Computed values

Task: estimate the RPBE on rescaled r2SCAN geometries result for a free-standing (0001) slab, 0.65 nm thick, of osmium (space group P63/mmc) (3 atomic planes, ordered array of 7.7 N adatoms per nm² on the upper surface) (remark: not checked against measurements).
Answer: E_ads per N atom (vs. ½ N2, negative = exothermic, ZPE excluded) -0.02 eV